Calculated properties

r²SCAN run on tetragonal TmCu2Ge2 in I4/mmm finished: fraction of daylight transmitted by a 10-nm-thick film = 31 %, width of the hyperbolic frequency range = 0.00 eV, average interband ε₂ between 800 and 2500 nm = 28
r²SCAN run on orthorhombic Ba3Mg4Ge4 in Immm finished: bulk modulus B = 44 GPa
r²SCAN+rVV10 run on monoclinic C7H8N2OS in P21/c finished: shortest C–H distance = 1.08 angstrom, shortest C–O distance = 1.22 angstrom, shortest C–N distance = 1.32 angstrom, shortest C–S distance = 1.77 angstrom
r²SCAN run on Ca2Ni2Zn in C2/c finished: intraband plasma frequency = 3.16 eV, rms band velocity at the Fermi level = 3.95 ×10⁵ m/s, product of electrical resistivity ρ and carrier mean free path λ = 20.7 ×10⁻¹⁶ Ω m², minimum unscreened plasma frequency = 2.75 eV, ωp,max = 3.77 eV, figure of merit ρλ along the optimal transport axis = 14.9 ×10⁻¹⁶ Ω m²